## 180° polarization domain wall on (11-20) in wurtzite-structure ZnSe, the armchair inversion boundary
r²SCAN+rVV10 results
remark: not checked against measurements; small changes of the gap are unreliable
calculated band gap (of a single domain, on the supercell's k-mesh): 1.94 eV
calculated band gap (with the walls, on the supercell's k-mesh): 1.98 eV
valence band edge relative to a single domain's: 0.00 eV
conduction band edge relative to a single domain's: 0.04 eV

## Al-substituted rutile TiO2 (16-f.u. supercell, 2 Al_Ti, 1 oxygen vacancy), lowest arrangement found, (100) film at -1% biaxial strain, space group Cm
DFT (LDA) results
remark: not checked against measurements; the rutile cell can't hold a distortion that may lower it
calculated band gap: 1.95 eV

## layered hexagonal (held flat) AlN with Be on 6.25% of the cation sites and compensating vacancies on 2.08% of the N sites, stress-free, one quasi-random Al45Be3N47 cell
HSE06 on r²SCAN+rVV10 geometries results
remark: this method missed its lab check
calculated band gap (counting any defect levels): 2.50 eV

## wurtzite ZnO with 16.7% Sr on the cation sublattice, stress-free, one quasi-random Zn40Sr8O48 cell
DFT-PBEsol results
remark: the same calculation in HSE06 missed its lab check
calculated band gap (counting any defect levels): 1.11 eV

## monoclinic (P21/c) HfO2 with Si on 6.25% of the cation sites and uncompensated vacancies on 1.56% of the O sites, stress-free, one quasi-random Hf30Si2O63 cell
HSE06 on r²SCAN+rVV10 geometries results
remark: not checked against measurements
calculated band gap (counting any defect levels): 4.05 eV

## polar orthorhombic (Pca21) ZrO2 with Ca on 3.12% of the cation sites and compensating vacancies on 1.56% of the O sites, (111) film at 0% biaxial strain, one quasi-random Zr31CaO63 cell, uniform polarization reversal through the tetragonal structure
HSE06 on r²SCAN+rVV10 geometries results
calculated band gap (at the transition state): 5.35 eV

## anatase TiO2 with 2 Al for Ti and 2 F for O in 8 formula units, lowest arrangement found, stress-free, space group P2221
DD-PBE0 on r²SCAN+rVV10 geometries results
remark: not checked against measurements
calculated band gap: 3.84 eV

## wurtzite GaN with 16.7% B on the cation sublattice, stress-free, one quasi-random Ga40B8N48 cell, lowest unconstrained path found for polarization reversal in 48 formula units
HSE06 on r²SCAN+rVV10 geometries results
calculated band gap (at the transition state): 3.33 eV

## α-PbO2-type TiO2 with 1 Ba for Ti and 2 Ta for Ti in 8 formula units, lowest arrangement found, stress-free, space group P1
HSE06 on r²SCAN+rVV10 geometries results
remark: not checked against measurements; the α-PbO2-type cell is partly reconstructed; the α-PbO2-type cell's phonons weren't tested
calculated band gap: 4.53 eV

## co-substituted antipolar Pbca-Hf0.5Zr0.5O2 with La at a cation fraction of 6.25% and F at an anion fraction of 3.12%, stress-free, one quasi-random Hf15Zr15La2O62F2 cell
HSE06 on r²SCAN+rVV10 geometries results
remark: not checked against measurements
calculated band gap (counting any defect levels): 5.50 eV

## rutile-phase TiO2 doped substitutionally with 1 Al in place of Ti and interstitially with 1 H per 8 formula units, lowest arrangement found, (001) film at +2% biaxial strain, space group P1
HSE06 on r²SCAN+rVV10 geometries results
remark: not checked against measurements
calculated band gap: 3.74 eV

## monoclinic (P21/c) ZrO2 with uncompensated vacancies on 1.56% of the O sites, clamped to the polar phase's (111) plane at 0% biaxial strain, in its own lowest orientation, Zr32O63 cell
HSE06 on r²SCAN+rVV10 geometries results
remark: not checked against measurements; the monoclinic phase is strongly distorted
calculated band gap (counting any defect levels): 2.35 eV

## monoclinic (P21/c) Hf0.5Zr0.5O2 with Al on 6.25% of the cation sites and compensating vacancies on 1.56% of the O sites, clamped to the polar phase's (001) plane at +3% biaxial strain, in its own lowest orientation, one quasi-random Hf15Zr15Al2O63 cell
DFT-PBEsol results
remark: not checked against measurements
calculated band gap (counting any defect levels): 3.75 eV

## anatase TiO2 with 2 B for Ti and 1 O vacancy in 12 formula units, lowest arrangement found, stress-free, space group P1
DFT (LDA) results
remark: not checked against measurements
calculated band gap: 2.41 eV

## wurtzite ZnO co-doped with Na (4.17% of cation sites) and B (4.17% of cation sites), stress-free, one quasi-random Zn44Na2B2O48 cell
hybrid DFT (HSE06) results
remark: this method missed its lab check
calculated band gap (counting any defect levels): 2.54 eV

## polar orthorhombic (Pca21) ZrO2 with Si on 6.25% of the cation sites, (111) film at +1% biaxial strain, one quasi-random Zr30Si2O64 cell, uniform polarization reversal with oxygen crossing the cation planes, through Pbcm
HSE06 on r²SCAN+rVV10 geometries results
remark: the polar phase is strongly distorted
calculated band gap (at the transition state): 5.40 eV